aluminogermanate sodalite Li4Al3Ge3O12I by r2SCAN meta-GGA → elastic constant (C11) 83.6 GPa, elastic constant (C12) 44.0 GPa, elastic constant (C44) 40.2 GPa
Sr3ZnO4 [Cmmm] by r2SCAN meta-GGA → distance to the next valence band 0.01 eV
orthorhombic V2Ni3Ru3 [Pmmm, #47] by r2SCAN meta-GGA → elastic constant (C44) 187 GPa, elastic constant (C55) 178 GPa, elastic constant (C66) 178 GPa
Cu2CdO4 [I41/a] by r2SCAN shifted to the HSE06 gap → refractive index at long wavelengths 2.79, electronic permittivity 7.77, refractive index at 589 nm 3.48, birefringence at long wavelengths 0.594, birefringence at 589 nm 0.909, onset of direct absorption at 1 per μm 2.08 eV